Calculated properties

[r2SCAN meta-GGA] MnCe₂N₃ in Immm: reflectance at 450 nm = 38 %, reflectance at 550 nm = 40 %, reflectance at 633 nm = 39 %, reflectance at 650 nm = 38 %
[r2SCAN meta-GGA] Co₄FeTi₃ in P4/mmm: volume = 12.9 A^3/atom
[r2SCAN+SOC] C₁₃H₁₁Cl₂NO₄ in P1̄: r2SCAN band gap with spin-orbit coupling = 1.52 eV
[HSE06 hybrid DFT] W₃Bi₁₇O₃₄ in P1: maximum absolute local magnetic moment on Bi (atomic-sphere integration) = 0.10 Bohr magnetons